* hexagonal lithium niobite [P6_3/mmc], under biaxial strain of +2% in the (0001) plane: PBEsol strain normal to the (0001) plane -0.665 %
* orthorhombic Zn2Cd4SeTe5 [Pmm2], under biaxial strain of +1.6% in the (010) plane: SevenNet-0+D3(BJ) (machine-learned potential) energy relative to the unstrained cell 2.867 meV/atom, mean in-plane stress, positive in tension 0.912 GPa
* Co3NiSi8 [Pm-3m], +2% uniaxial strain along [110]: PBEsol density of states within about 0.4 eV of the Fermi level 0.295 states/eV per atom, energy relative to the unstrained cell 3.099 meV/atom, uniaxial stress, positive in tension 4.189 GPa
* HfZrSeS3O2, 2D sheet, in-plane εxx = εyy = +2%: LDA (remark: doubtful) electron affinity 4.28 eV